First-principles data

| formula | space group | case | functional | remark | result |
|---|---|---|---|---|---|
| corundum aluminum oxide | - | diffusion of Al-site Ga via Al vacancies, q=-3 | HSE06 hybrid DFT | - | 3D migration energy barrier Em 2.35 eV; highest solute-jump saddle-point energy Esp 2.07 eV |
| 4H-silicon carbide | - | Be interstitial migration, q=+2 | RPA+ on HSE06's orbitals | this method missed its lab check | Em in the (0 0 1) plane 1.97 eV |
| Dy2CuGe4O12 | P-1 | Cu vacancy (Vac(Cu)) diffusion, ion charge: 2, path: the easiest | r2SCAN on a learned potential's paths | - | migration energy 1.82 eV |
| zincblende indium phosphide | - | diffusion of P-site Se via P vacancies, q=+2 | r2SCAN meta-GGA | The guest and the vacancy have formal charges of one sign, so they may repel, and be kept together only by the definition | 3D migration energy barrier Em 2.35 eV; highest solute-jump saddle-point energy Esp 2.26 eV |